Simulation summary

amorphous Si3N4 with 4.3 NH2 and 4.3 NH per nm², reaction [C5H7O2]* + HfCpCl3 → Cl* + [C5H7O2]Hf(C5H5)Cl2 (HfCpCl3 = trichloro(cyclopentadienyl)hafnium) at a full inhibitor layer of acetylacetone (enol) (bound by Hacac + NH2* → C5H7O2* + NH3; 3.4 per nm²), 1.16 nm² cell by ωB97M-V//r2SCAN+rVV10 (remark: not checked against measurements; from a constrained structure, not a true saddle; its edge-sharing tetrahedra may be unusually reactive; one patch of a glass that a learned potential made; the slab has a lower form) => E_TS relative to the separated reactants 3.07 eV, activation energy from the adsorbed state 4.25 eV
bare Mo(110), reaction [C6H5N]H* + Mo(NMe2)4 → [C6H5N]Mo(NMe2)3* + HNMe2 (Mo(NMe2)4 = tetrakis(dimethylamido)molybdenum) at a full inhibitor layer of aniline (bound by aniline → C6H6N* + ½ H2; 2.6 per nm²), 1.54 nm² cell by r2SCAN+rVV10 (remark: not checked against measurements) => E_TS relative to the separated reactants 0.96 eV, activation energy from the adsorbed state 1.72 eV, adsorbed-product state energy with respect to the isolated reactants -0.23 eV, reaction energy between isolated reactants and isolated products -0.01 eV
amorphous Si2N2O with 1.7 NH2, 3.4 OH and 3.4 NH per nm², reaction O-H* + MoCl5 → O-MoCl4* + HCl at a full inhibitor layer of (dimethylamino)trimethylsilane (bound by SiMe3(NMe2) + H* → SiC3H9* + C2H7N; 2.5 per nm²), less one molecule per cell,, 1.18 nm² cell by r2SCAN+rVV10 (remark: not checked against measurements; an unconfirmed saddle; its edge-sharing tetrahedra may be unusually reactive; one patch of a glass that a learned potential made; the slab has a lower form) => E_TS relative to the separated reactants -0.21 eV, activation energy from the adsorbed state 0.52 eV, transition-state destabilization by the inhibitor (positive if raised), inhibited minus uninhibited surface at their respective best sites 0.65 eV
amorphous SiOCN containing 11 atomic percent hydrogen (modeled as Si40O40N18C10H14), reaction Si-C + NH3 → Si-NH2 + H-C of one molecule with one Si-C bond, at one 1.89 Å bond picked for a low transition state, with the attacked Si bonded to 2 O, 1 N and 1 C, and the leaving C to 2 H and 2 Si at angles of 101°, 111° and 118° to the bond by rev-vdW-DF2 on r2SCAN+rVV10 geometries (remark: barely checked against measurements; the glass is a bond-switching model; probably about 0.2 eV too low, to judge by coupled cluster on molecules) => TS energy (relative to the isolated molecule and bare glass) 1.18 eV, energy barrier relative to the most stable pre-reaction complex at the bond 1.29 eV
bare Cu(111), reaction [C2H3O2]* + AlMe2(OiPr) → Me* + [C2H3O2]AlMe(OiPr)* (AlMe2(OiPr) = isopropoxodimethylaluminium) at a full inhibitor layer of acetic acid (bound by AcOH → C2H3O2* + ½ H2; 6.7 per nm²), less one molecule per cell,, 1.48 nm² cell by r2SCAN+rVV10 (remark: not checked against measurements) => E_TS relative to the separated reactants -0.72 eV, activation energy from the adsorbed state 0.64 eV, adsorbed-product state energy with respect to the isolated reactants -2.24 eV
clean Ru(0001), reaction HfCpCl3 → Hf(C5H5)Cl2* + Cl* (HfCpCl3 = trichloro(cyclopentadienyl)hafnium) at a full inhibitor layer of bis(dimethylamino)dimethylsilane (bound by SiMe2(NMe2)2 → SiC6H17N2* + ½ H2; 1.9 per nm²), lateral cell area: 1.57 nm² by rev-vdW-DF2//r2SCAN+rVV10 (remark: not checked against measurements; the inhibitors move aside, over an unknown barrier; the top may be a constrained point on the way into the layer) => E_TS relative to the separated reactants 0.81 eV, transition-state destabilization by the inhibitor (positive if raised), inhibited minus uninhibited surface at their respective best sites 3.20 eV
amorphous Al2O3 with 7.2 OH per nm², reaction MoCl5 → MoCl4* + Cl* at a full inhibitor layer of butylphosphonic acid (bound by BuPO3H2 + OH* → PC4H10O3* + H2O; 5.4 per nm²), less one molecule per cell,, 1.11 nm² cell by HSE06-D3(BJ)//r2SCAN+rVV10 (remark: not checked against measurements; an unconfirmed saddle; one patch of a glass that a learned potential made; the reference layer relaxed to a lower form; the slab has a lower form) => E_TS relative to the separated reactants 0.62 eV, activation energy from the adsorbed state 2.19 eV, transition-state destabilization by the inhibitor (positive if raised), inhibited minus uninhibited surface at their respective best sites 2.58 eV
a-SiO2 with an OH site density of 4.1 sites/nm², reaction O-H* + HfCp(NMe2)3 → O-Hf(C5H5)(NMe2)2* + HNMe2 (HfCp(NMe2)3 = (cyclopentadienyl)tris(dimethylamido)hafnium) at a full inhibitor layer of methanesulfonic acid (bound by MeSO3H + OH* → CH3SO3* + H2O; 3.4 per nm²), less one molecule per cell,, lateral cell area: 1.45 nm² by ωB97M-V//r2SCAN+rVV10 (remark: not checked against measurements; an unconfirmed saddle; one patch of a glass that a learned potential made; the slab has a lower form) => E_TS relative to the separated reactants -0.57 eV, activation energy from the adsorbed state 0.24 eV, transition-state destabilization by the inhibitor (positive if raised), inhibited minus uninhibited surface at their respective best sites 1.14 eV
amorphous MoO3 with 4.1 OH per nm² (a model of molybdenum's native oxide), reaction [C2H3O2]* + Hf(NMe2)4 → NMe2* + [C2H3O2]Hf(NMe2)3* (Hf(NMe2)4 = tetrakis(dimethylamido)hafnium) at a full inhibitor layer of acetic acid (bound by AcOH + OH* → C2H3O2* + H2O; 4.1 per nm²), less one molecule per cell,, 1.46 nm² cell by HSE06-D3(BJ)//r2SCAN+rVV10 (remark: not checked against measurements; a structure isn't fully relaxed; from a constrained structure, not a true saddle; one patch of a glass that a learned potential made; the reference layer relaxed to a lower form) => E_TS relative to the separated reactants -1.36 eV
amorphous HfO2 with 6.7 OH per nm², reaction O-[C4H12NSi]* + Hf(NMe2)4 → O-Hf(NMe2)3* + [C4H12NSi]NMe2 (Hf(NMe2)4 = tetrakis(dimethylamido)hafnium) at a full inhibitor layer of bis(dimethylamino)dimethylsilane (bound by SiMe2(NMe2)2 + H* → SiC4H12N* + C2H7N; 1.7 per nm²), less one molecule per cell,, 1.19 nm² cell by r2SCAN+rVV10 (remark: not checked against measurements; from a constrained structure, not a true saddle; one patch of a glass that a learned potential made) => E_TS relative to the separated reactants -0.34 eV, activation energy from the adsorbed state 1.11 eV
bare TiN(100), reaction Zr(NMe2)4 → C8H23N4Zr* + H* (by C-H scission, on the surface's metal atoms; Zr(NMe2)4 = tetrakis(dimethylamido)zirconium) at a full inhibitor layer of bis(dimethylamino)dimethylsilane (bound by SiMe2(NMe2)2 → SiC4H12N* + C2H6N*; 1.1 per nm²), less one molecule per cell,, 1.78 nm² cell by rev-vdW-DF2//r2SCAN+rVV10 (remark: not checked against measurements; its electronic state is in doubt) => E_TS relative to the separated reactants -1.31 eV, activation energy from the adsorbed state 1.40 eV, transition-state destabilization by the inhibitor (positive if raised), inhibited minus uninhibited surface at their respective best sites 0.41 eV, adsorbed-product state energy with respect to the isolated reactants -2.01 eV
model native oxide of W: a-WO3, 4.1 OH nm⁻², reaction O-H* + MoCl5 → O-MoCl4* + HCl at a full inhibitor layer of (dimethylamino)trimethylsilane (bound by SiMe3(NMe2) + H* → SiC3H9* + C2H7N; 2.7 per nm²), lateral cell area: 1.46 nm² by r2SCAN+rVV10 (remark: not checked against measurements; from a constrained structure, not a true saddle; may be too low, as electrons probably enter the slab's coarsely sampled conduction band; one patch of a glass that a learned potential made; the true top may be higher) => E_TS relative to the separated reactants 2.00 eV, activation energy from the adsorbed state 2.48 eV, transition-state destabilization by the inhibitor (positive if raised), inhibited minus uninhibited surface at their respective best sites 2.20 eV
clean W(110), reaction Mo(NtBu)2(NMe2)2 → Mo(NtBu)2(NMe2)* + NMe2* (Mo(NtBu)2(NMe2)2 = bis(tert-butylimido)bis(dimethylamido)molybdenum) at a full inhibitor layer of acetylacetone (enol) (bound by Hacac → C5H7O2* + ½ H2; 2.7 per nm²), less one molecule per cell,, lateral cell area: 1.48 nm² by r2SCAN+rVV10 (remark: not checked against measurements; its electronic state is in doubt) => E_TS relative to the separated reactants 0.12 eV, activation energy from the adsorbed state 0.99 eV, transition-state destabilization by the inhibitor (positive if raised), inhibited minus uninhibited surface at their respective best sites 5.56 eV
clean Si(001)-2×1, with one Sb atom in the nearest like top site that isn't bonded to the site, reaction PH3(g) → PH2* + H* (dissociative adsorption) at the two atoms of one dimer (bare Si and bare Si), 2.36 nm² cell by r2SCAN+rVV10 (remark: this method missed its lab check on barriers) => E_TS relative to separated reactants -0.57 eV, activation energy of the reverse reaction 1.87 eV
Cu2O(100) with 5.6 bridging OH per nm² (a model of copper's native oxide), reaction [C2H5O]* + HfCl4 → Cl* + [C2H5O]HfCl3 at a full inhibitor layer of ethanol (bound by EtOH + OH* → C2H5O* + H2O; 5.6 per nm²), 1.43 nm² cell by rev-vdW-DF2//r2SCAN+rVV10 (remark: not checked against measurements; a higher saddle may lie on the way; an unconfirmed saddle) => E_TS relative to the separated reactants 0.69 eV, activation energy from the adsorbed state 0.99 eV
a-SiCN:H with 39 at.% H (modeled as Si36N22C28H54), reaction Si-N + H2S → Si-SH + H-N of one molecule with one Si-N bond, one site selected as typical, initial bond length 1.75 Å, attacked Si linked to 1 N and 3 C, leaving-group N to 3 Si at 119° and 143° to the bond being broken by PBE0-D3(BJ) on r2SCAN+rVV10 geometries (remark: barely checked against measurements; the glass is a bond-switching model; probably about 0.2 eV too low, to judge by coupled cluster on molecules) => TS energy (relative to the isolated molecule and bare glass) 1.85 eV, energy barrier relative to the most stable pre-reaction complex at the bond 2.16 eV